{"formula": "Fe", "sg": "Im-3m, No. 229", "case": "Mn solute substituting for Fe at the screw dislocation with Burgers vector 1/2⟨111⟩, Burgers vector 1/2⟨111⟩, line along ⟨111⟩, one defect per 7.4 Å of line", "xc": "RPBE", "remark": "the guest's moment changes sign between sites or methods; functionals differ widely in iron", "Hirshfeld moment on the Mn atom at the dislocation core [Bohr magnetons]": 2.87}